amorphous Ga-Zn oxide (Ga:Zn = 5:1), Zn atom (bonded to 4 O; 2.49 Å from the defect) at an O vacancy holding two H (charge +2; as one H on metal and a hydroxyl; the missing O was bonded to 2 Ga and 1 Zn; nearest metals Ga at 1.8 Å, Ga at 2.1 Å, Zn at 2.5 Å, Ga at 2.9 Å and Ga at 3.1 Å)
functional: HSE06 on r²SCAN geometries
remark: such values missed their lab check; a learned potential made the glass
quadrupole coupling C_Q of ⁶⁷Zn: 41.6 MHz